- Pd segregated to the coincidence interface between Mo(001) and TiN(001), solute coverage 1 atom per 0.79 nm², 8:9 coincidence cell, 45° rotation, TiN strained -0.7% and -0.7%: PBEsol (remark: not checked against measurements; an idealized interface, with no sites tried inside the TiN) E_seg,min (from a bulk Mo substitutional site, negative if bound) -2.52 eV
- Nb at the bcc Mo Σ5 (210)[001] symmetric tilt GB, on an Mo site in the boundary plane, one solute per 0.89 nm²: r2SCAN (remark: this method missed its lab check) E_seg vs. substitutional solute in bulk Mo (E_seg < 0: segregation favored) 0.17 eV
- Co at the Mo(110)/β-Si3N4(0001) coincidence interface, solute coverage 1 atom per 1.05 nm², 15:2 coincidence cell, 19.5° rotation, Si3N4 strained 3.6% and 1.5%: RPBE (remark: not checked against measurements; an idealized interface, with no sites tried inside the Si3N4) E_seg,min (from a bulk Mo substitutional site, negative if bound) -1.36 eV